1. Ruddlesden-Popper form of Sr<sub>5</sub>Zr<sub>4</sub>O<sub>13</sub>, Cmc21 symmetry, no applied stress, a ≤ b in the frame of the ideal RP cell: PBEsol (remark: not checked against measurements; the cell is polar, so this may be a frozen ferroelectric's response) ionic polarization calculated from formal charges 3.8 μC/cm²
2. niobium carbide (NbC) (Fm-3m, no. 225), vacancy-mediated Au diffusion, substitutional on the Nb site, paired with V_Nb: RPBE on r2SCAN geometries (remark: the same calculation in r2SCAN missed its lab check; the ideal crystal is unstable in this method; an upper bound) activation energy for diffusion with a frozen-in vacancy concentration 2.06 eV
3. iridium oxide (IrO<sub>2</sub>) (P4<sub>2</sub>/mnm, no. 136), vacancy-mediated Re diffusion, substitutional on the Ir site, paired with V_Ir: RPBE on r2SCAN geometries (remark: not checked against measurements; a lower path may be missing; activation energies built on it missed their lab check) activation energy for migration in three dimensions 4.93 eV, peak energy of the highest impurity–vacancy exchange step, measured from the most strongly bound impurity–vacancy pair 4.83 eV
4. α-alumina, As on the O site, net magnetization 1 μB (q = 0), 0 μB (q = -1): DD-r2SCAN mass-weighted lattice relaxation ΔQ between the 0 and -1 charge states 1.32 amu^½ Å, largest single-atom relaxation between charge states 0 and -1 0.12 Å
5. β-ZrF<sub>4</sub> (-111) facet, ligand transfer F* + SnCl4 → Cl* + SnFCl3, which hands Cl to a top Zr atom (originally bonded to 6 F), 1.80 nm² supercell: r2SCAN+rVV10 zero-point energy change upon adsorption prior to reaction 0.01 eV, zero-point vibrational energy correction to the overall reaction energy, separated reactants to separated products 0.00 eV
6. the reaction SiHCl3* → SiHCl2* + Cl* on Si-terminated tetragonal MoSi2(112) precovered with 5.6 I per nm², 1.24 nm² cell: rev-vdW-DF2 (remark: this method missed its lab check on clean surfaces' barriers; the surface itself rearranges; the layer rearranges into a higher form than its reference, and a lower one may exist; the barrier may be too high, as the path starts above the reactants' lowest state; the search may have missed a lower arrangement of the layer) E<sub>TS</sub> − E(separately adsorbed products) 1.24 eV
7. short-circuited Mo(110)/Pca2_1-Hf<sub>0.5</sub>Zr<sub>0.5</sub>O<sub>2</sub>(001)/Mo(110) heterostructure, 8 cation planes thick, ordered alloy, bcc Mo strained to fit the film, abrupt single-domain model, polarization counted from cubic fluorite, polarized from bottom to top, with one added O atom in the bottom electrode, one per 79 Å², neutral cell, planes counted from the interface that the polarization points away from: r2SCAN+rVV10 (remark: not checked against measurements) mean Bader charge per cation in cation plane 7 2.66 e, mean Bader charge per cation in cation plane 8 2.26 e
8. attack of HF(aq) that breaks the Si–N bond of Si(NH<sub>2</sub>)<sub>3</sub>-NH<sub>2</sub> (a cluster representing silicon nitride), 4 additional explicit H₂O, etchant at 1 mol L⁻¹, associative reaction path: r2SCAN-D4/SMD//B3LYP-D4 (remark: this method missed its lab check; the change with temperature is unreliable; ωB97M-V's Si-N barriers are far below those from measured etch rates) base-10 logarithm of the per-bond Eyring rate in s⁻¹ at 80 °C and an etchant concentration of 1 mol L⁻¹ 9.6
9. Ta(110) (clean surface), ordered monolayer of the carboxylic acid C7HF5O2 (R-COOH → RCOO* + ½ H2, R = pentafluorophenyl), 3.26 molecules per square nanometre, with 2 in the computational cell: rev-vdW-DF2 (remark: this kind of calculation missed its lab check; such tilts were far too large; a carboxylate has bent over, and binds through its carbon too) avg. tail tilt vs. surface normal 29.5 degrees
10. the reactant complex of the gas-phase reaction Ru(dmpd)2 + C6H5OH → Ru(OC6H5)(dmpd) + Hdmpd, singlet; second reactant: a molecular model of a phenolic hydroxyl; surface modeled: an oxidised carbon mask, or a resist; Hdmpd: 2,4-dimethyl-1,3-pentadiene, dmpd: 2,4-dimethylpentadienyl: r2SCAN-D4//ωB97X-D3(BJ) (remark: not checked against measurements) ΔH_298 with respect to the isolated reactants -33.7 kJ/mol
11. O vacancy near the interface of HfO<sub>2</sub>/SiO<sub>2</sub> on Si(110), 0.9 Å into the amorphous HfO2 from interface 2, the first interface of SiO2 with HfO2, total charge +1, reaction: H in the O vacancy → the vacancy + H on a nearby anion: r2SCAN (remark: one path at one site in one model; the products have a lower arrangement; not checked against measurements) energy of the transition state relative to the final state 1.29 eV, E<sub>FS</sub> − E<sub>IS</sub> 1.88 eV
12. ordered Hf<sub>0.5</sub>Zr<sub>0.5</sub>O<sub>2</sub> (P2<sub>1</sub>, no. 4), Pb on the Hf site, chemically ordered alloy: DD-RSH-CAM (remark: this charge state isn't settled) nearest-neighbour distance d<sub>NN</sub> of Pb (neighbour: O), charge +2 2.04 Å, lead displacement from the lattice site in the +2 charge state 0.19 Å
13. gaseous Zr(NHMe)(NMe2)3⁺, doublet, cation of: tris(dimethylamido)(methylamido)zirconium: ωB97X-D3(BJ) minimum Zr–N distance between central atom and ligand 1.998 Å, longest centre–ligand distance r<sub>max</sub>(Zr–N) 2.272 Å, minimum bond angle θ(N–Zr–N) 100 degrees, ∠(N–Zr–N)_max 116 degrees
14. monoclinic hafnium oxide (P2<sub>1</sub>/c, no. 14), Al on the Hf site neighboring Nb on the Hf site, charge +1, spin 1/2, about C1 symmetry, nucleus: O with 1 Al at 1.84 Å and 2 Hf at 2.04 to 2.14 Å, 2.65 Å from the atom with the most spin: r2SCAN on HSE06 geometries (remark: a lower, rearranged state exists) ¹⁷O quadrupole coupling constant -0.99 MHz, atomic spin population (Voronoi partitioning) 0.067 electrons
15. antipolar orthorhombic (Pbca) Hf0.5Zr0.5O2 with Ga on 12.5% of the cation sites and compensating vacancies on 3.12% of the O sites, clamped to the polar phase's (001) plane at +2% biaxial strain, in its own lowest orientation, one quasi-random Hf14Zr14Ga4O62 cell: HSE06 on r2SCAN+rVV10 geometries (remark: not checked against measurements) calculated band gap (counting any defect levels) 5.31 eV
16. a-In–Ga–Zn–O with cation ratio In:Ga:Zn = 2:1:2, 11 O atoms (those within 4 Å of the defect) at an O vacancy (charge +2; the missing O was bonded to 2 In and 1 Zn; nearest metals In at 2.3 Å, Zn at 2.6 Å, Zn at 2.8 Å, In at 2.9 Å and Zn at 3.2 Å): r2SCAN (remark: not checked against measurements; a learned potential made the glass; without the cell's charged background, about 0.2 eV higher per unit of positive charge) average initial-state O 1s BE shift vs. the same atoms in the defect-free cell 0.18 eV